Simulation summary

compound; symmetry; system; theory; remark; workfunction [eV]
ordered Si1.5Ge0.5C; C2, #5; (100) face, 5.1 Å thin film; DFT-PBE; doubtful; 4.98
Cd2AsBr; R3m; sheet, 1 layer; DFT (LDA); doubtful; 4.85
RhAl3; Pm-3m, #221; (111) face, 4.4 Å thin film; WC; -; 4.73
Fe3Co; Cmmm, #65; (010) face, 4.0 Å thin film; DFT-PBEsol; -; 4.90
ZnSb2; Pa-3, #205; (001) face, 16.4 Å thin film; PBE+rVV10L; -; 4.64
indium monosulfide; -; iodine on the sulfur site in a sheet, 1 in every 18 substituted; DFT-PBEsol; doubtful; 4.23
Ba4ZrSn3P4Cl4; -; ultrathin sheet; DFT-PBE; doubtful; 3.49
CoNiSi4; C2/m, #12; (100) face, 6.2 Å thin film; DFT-PBEsol; -; 5.04